Calculated properties

antimony telluride (Sb₂Te₃), Sb recoil, tetradymite structure, PKA bonded to 6 Te, 140-atom supercell at 0 K, r2SCAN+rVV10 lattice, recoil along [-0.38 -0.62 1 0.15], 31° from the nearest bond direction, impact parameter 1.5 Å with the Te atom 2.6 Å ahead, single trajectory at 7.57 eV recoil energy / HSE06 on r2SCAN geometries (remark: not checked against measurements) / energy stored in the relaxed damage 0.97 eV
In-Ga-O in the amorphous phase (In:Ga at. ratio 1:5), O atom (bonded to 3 Ga at 1.90 to 1.93 Å), quenched structure 5, no defects / r2SCAN (remark: such values missed their lab check; a learned potential made the glass) / quadrupole coupling C_Q of ¹⁷O 5.03 MHz / field-gradient asymmetry η 0.51